Simulation summary

Compound  Space group  System  Functional  Result
CaMgPH  R-3m  +2% biaxial strain in (11-20), no Poisson relaxation  TASK  calculated Eg^dir 3.335 eV
BaAuSnGe2  I4mm  -  SevenNet-l3i5 (machine-learned potential)  second-order elastic constant C44 12.67 GPa; highest Γ-point phonon frequency of the simulation cell 146.8 1/cm; BaAuSn₃–BaAuGe₃ mixing energy (I4mm endmembers as reference) 34.27 meV per atom; Poisson's ratio (Voigt–Reuss–Hill average) 0.413; longitudinal acoustic velocity (polycrystalline average) 2.968 km s⁻¹; polycrystalline transverse sound velocity 1.145 km s⁻¹